First-principles data

K<sub>2</sub>Pd<sub>3</sub>IrTe<sub>4</sub> (P-4m2)
functional: DFT (r2SCAN)
enthalpy of formation: -0.45 eV atom⁻¹